Simulation summary

When GaN (space group P63mc) doped with 1.2×10²¹ cm⁻³ Ti (2.78% of the Ga sublattice) (neutral dopants repeated periodically, r2SCAN lattice constants of the undoped host, site symmetry m (C_s), SOC neglected) is calculated with TASK on r2SCAN geometries (remark: not checked against measurements; another form is close in energy, and other methods may prefer it; dopant states pin the Fermi level, so the carrier count is an estimate), the Ti share of the CB edge is 0.4 % and the CBM exchange splitting ΔE_ex (minority − majority) is 0.013 eV.